First-principles data

We ran HSE06 on r2SCAN+rVV10 geometries on Ca/Zr co-substituted wurtzite AlN with cation-site fractions of 25% Ca and 25% Zr (zero stress, one Al24Ca12Zr12N48 SQS supercell, coherent switching path through the planar layered-hexagonal structure) and found that its calculated electronic band gap (at the transition state) is 1.8 eV. When tetragonal (P42/nmc) Hf0.5Zr0.5O2 with Al on 6.25% of the cation sites and Ta on 6.25% of the cation sites (stress-free, one quasi-random Hf14Zr14Al2Ta2O64 cell) is calculated with DFT-r2SCAN (remark: not checked against measurements; the tetragonal cell is distorted, and is tetragonal only on average), the calculated electronic band gap (counting any defect levels) is 4.4 eV. We ran r2SCAN+rVV10 on monoclinic P21/c Hf0.5Zr0.5O2 with 12.5% cation-site Y doping and 3.12% of O sites vacant for charge compensation (εxx = εyy = +2% referred to the polar phase's (111) plane, this phase's own lowest-energy orientation, one SQS realization, Hf14Zr14Y4O62) (remark: not checked against measurements) and found that its calculated electronic band gap (counting any defect levels) is 4.0 eV. We ran r2SCAN+rVV10 on planar-constrained hexagonal h-AlN with 12.5% of the cations replaced by Ca and 12.5% by Zr (fully relaxed, single Al36Ca6Zr6N48 SQS) (remark: the same calculation in HSE06 missed its lab check) and found that its calculated electronic band gap (counting any defect levels) is 1.5 eV. We ran DFT-r2SCAN on ZnO:Sr (8.33 cat%), layered hexagonal structure with the layers fixed flat (fully relaxed, single Zn44Sr4O48 SQS) (remark: the same calculation in HSE06 missed its lab check) and found that its calculated electronic band gap (counting any defect levels) is 1.6 eV. When Pca2₁ ZrO2 with Al on 12.5% and Nb on 12.5% of the cation sites (zero external stress, one special quasi-random Zr24Al4Nb4O64 cell, domain-wall-free switching with interchange of the spacer and polar layers) is calculated with HSE06 on r2SCAN+rVV10 geometries, the calculated electronic band gap (at the transition state) is 4.7 eV. We ran HSE06 on r2SCAN+rVV10 geometries on polar Pca2₁ orthorhombic HfO2 (polar-phase (111) in-plane lattice, ε∥ = -3%, this phase in its lowest-energy epitaxial orientation) (remark: not checked against measurements) and found that its calculated electronic band gap is 6.1 eV. When wurtzite-type GaN with scandium substituted on 25% of the cation sites (ε = 0% (biaxial), (0001) film, Ga36Sc12N48 SQS supercell, collective wurtzite-to-wurtzite inversion via the layered-hexagonal geometry) is calculated with HSE06 on r2SCAN+rVV10 geometries, the calculated electronic band gap (at the transition state) is 3.2 eV. We ran HSE06 on r2SCAN+rVV10 geometries on Fe-doped antipolar orthorhombic Pbca HfO2 with 18.8% Fe on the cation sites and 4.69% charge-compensating O vacancies on the O sites (fully relaxed, single Hf26Fe6O61 SQS) (remark: not checked against measurements) and found that its calculated electronic band gap (counting any defect levels) is 3.4 eV. When t-phase Hf0.5Zr0.5O2 (space group P42/nmc) with 12.5 cation% In and 12.5 cation% Ta (fully relaxed, single Hf12Zr12In4Ta4O64 SQS) is calculated with HSE06 on r2SCAN+rVV10 geometries (remark: not checked against measurements), the calculated electronic band gap (counting any defect levels) is 5.3 eV. When monoclinic P21/c HfO2 with 18.8% cation-site Y doping and 4.69% of O sites vacant for charge compensation (fully relaxed, single Hf26Y6O61 SQS) is calculated with HSE06 on r2SCAN+rVV10 geometries (remark: not checked against measurements), the calculated electronic band gap (counting any defect levels) is 5.4 eV. We ran HSE06 on r2SCAN+rVV10 geometries on antipolar orthorhombic Pbca ZrO2 with 6.25% uncompensated O vacancies on the O sites (fully relaxed Zr32O60 supercell) (remark: not checked against measurements) and found that its calculated electronic band gap (counting any defect levels) is 1.9 eV. When monoclinic P21/c Hf0.5Zr0.5O2 with 18.8% cation-site Yb doping and 4.69% of O sites vacant for charge compensation (fully relaxed, single Hf13Zr13Yb6O61 SQS) is calculated with DFT-PBEsol (remark: not checked against measurements; the monoclinic phase is strongly distorted; 4f levels left out), the calculated electronic band gap (counting any defect levels) is 3.7 eV. When In/Ta-codoped ZrO2 in the antipolar Pbca phase, 3.12 cation% In and 3.12 cation% Ta (fully relaxed, single Zr30InTaO64 SQS) is calculated with DFT-r2SCAN (remark: not checked against measurements), the calculated electronic band gap (counting any defect levels) is 4.1 eV. When wurtzite Al0.67Sc0.33N with Mg on 2.08% of the cation sites and O on 2.08% of the anion sites (stress-free, one quasi-random Al31Sc16MgN47O cell, lowest unconstrained path found for polarization reversal in 48 formula units) is calculated with HSE06 on r2SCAN+rVV10 geometries, the calculated electronic band gap (at the transition state) is 4.1 eV. When Ce:ZrO2 in the antipolar Pbca phase, 6.25 cation% Ce (εxx = εyy = -1% referred to the polar phase's (001) plane, this phase's own lowest-energy orientation, one SQS realization, Zr30Ce2O64) is calculated with HSE06 on r2SCAN+rVV10 geometries (remark: not checked against measurements), the calculated electronic band gap (counting any defect levels) is 4.2 eV. When wurtzite-type AlN with gadolinium substituted on 16.7% of the cation sites ((0001) thin film under +2% biaxial strain, one quasirandom Al40Gd8N48 supercell) is calculated with HSE06 on r2SCAN+rVV10 geometries (remark: this method missed its lab check; 4f levels left out), the calculated electronic band gap (counting any defect levels) is 4.3 eV. We ran DFT (LDA) on Al0.75Sc0.25N:Y (16.7 cat%), layered hexagonal structure with the layers fixed flat (εxx = εyy = -1% referred to the wurtzite phase's (0001) plane, one SQS realization, Al28Sc12Y8N48) (remark: the same calculation in HSE06 missed its lab check) and found that its calculated electronic band gap (counting any defect levels) is 1.1 eV. When monoclinic P21/c HfO2 doped with 9.38% Ti on the cation sites (fully relaxed, single Hf29Ti3O64 SQS) is calculated with DFT-HSE06 (remark: not checked against measurements), the calculated electronic band gap (counting any defect levels) is 4.7 eV. We ran HSE06 on r2SCAN+rVV10 geometries on w-AlN with 25% La on the cation sublattice, ordered as complete columns parallel to c (σ = 0, Al36La12N48 cell, uniform +P → layered hexagonal → −P switching) and found that its calculated electronic band gap (at the transition state) is 2.1 eV. We ran HSE06 on r2SCAN+rVV10 geometries on scandium-doped ZrO2 in the polar Pca2_1 phase, Sc on 18.8% of cation sites with compensating V_O on 4.69% of O sites (zero external stress, single Zr26Sc6O61 SQS cell, concerted ferroelectric switching via tetragonal geometry) (remark: a more distorted form of the stress-free polar phase is lower) and found that its calculated electronic band gap (at the transition state) is 4.9 eV. We ran HSE06 on r2SCAN+rVV10 geometries on wurtzite GaN with Ca on 8.33% of the cation sites and Zr on 8.33% of the cation sites (stress-free, one quasi-random Ga40Ca4Zr4N48 cell, uniform polarization reversal through the layered hexagonal structure) and found that its calculated electronic band gap (at the transition state) is 2.4 eV. When P42/nmc tetragonal ZrO2, In on 6.25% of cation sites, compensating O vacancies on 1.56% of O sites (εxx = εyy = +2% referred to the polar phase's (111) plane, this phase's own lowest-energy orientation, one SQS realization, Zr30In2O63) is calculated with HSE06 on r2SCAN+rVV10 geometries (remark: not checked against measurements; the tetragonal cell is distorted, and is tetragonal only on average), the calculated electronic band gap (counting any defect levels) is 5.1 eV. When P42/nmc tetragonal Hf0.5Zr0.5O2, La on 12.5% of cation sites, compensating O vacancies on 3.12% of O sites (fully relaxed, single Hf14Zr14La4O62 SQS) is calculated with DFT-HSE06 (remark: not checked against measurements; the tetragonal cell is distorted, and is tetragonal only on average), the calculated electronic band gap (counting any defect levels) is 5.6 eV. We ran HSE06 on r2SCAN+rVV10 geometries on Mg/Ti co-substituted wurtzite AlN with cation-site fractions of 8.33% Mg and 8.33% Ti (cell relaxed to zero stress, single Al40Mg4Ti4N48 SQS, lowest-energy polarization inversion path found with no imposed uniformity, 48 f.u.) and found that its calculated electronic band gap (at the transition state) is 3.2 eV. We ran DFT-HSE06 on ZrO2:(Gd,F) in the polar Pca2₁ phase, 12.5% cation-site Gd and 6.25% anion-site F (fully relaxed, single Zr28Gd4O60F4 SQS) (remark: not checked against measurements; 4f levels left out) and found that its calculated electronic band gap (counting any defect levels) is 5.5 eV. When wurtzite AlN with Be on 16.7% of the cation sites and Zr on 16.7% of the cation sites (stress-free, one quasi-random Al32Be8Zr8N48 cell) is calculated with DFT-HSE06 (remark: this method missed its lab check), the calculated electronic band gap (counting any defect levels) is 3.5 eV. When wurtzite-type AlN with lutetium substituted on 16.7% of the cation sites ((0001) thin film under -1% biaxial strain, one quasirandom Al40Lu8N48 supercell) is calculated with DFT-r2SCAN (remark: the same calculation in HSE06 missed its lab check), the calculated electronic band gap (counting any defect levels) is 4.2 eV. We ran HSE06 on r2SCAN+rVV10 geometries on monoclinic P21/c ZrO2 with 18.8% cation-site Sb doping and 4.69% of O sites vacant for charge compensation (fully relaxed, single Zr26Sb6O61 SQS) (remark: not checked against measurements) and found that its calculated electronic band gap (counting any defect levels) is 2.8 eV. We ran r2SCAN+rVV10 on the (10-10)-plane 180° domain wall of wz-LiI (zigzag inversion domain boundary of IDB* type, (0001) biaxial strain of +3%) (remark: not checked against measurements; small changes of the gap are unreliable) and found that its calculated electronic band gap (of a single domain, on the supercell's k-mesh) is 4.8 eV, its calculated electronic band gap (with the walls, on the supercell's k-mesh) is 4.8 eV, its VBM shift relative to a single domain is 0.02 eV and its change in conduction band minimum from the single-domain value is 0.00 eV. We ran rev-vdW-DF2 with spin-orbit coupling on the 2D heterojunction of monolayer HfS2 and polar α-In2Se3-structured monolayer Ga2S3 (1×1/1×1 stack, matching strain applied to the polar layer, its 6-fold side facing HfS2 and its polarization P pointing away) (remark: not checked against measurements) and found that its calculated electronic band gap is 1.1 eV. We ran DFT-HSE06 on wurtzite-type GaN with lutetium substituted on 16.7% of the cation sites (fully relaxed, single Ga40Lu8N48 SQS) (remark: this method missed its lab check) and found that its calculated electronic band gap (counting any defect levels) is 3.2 eV.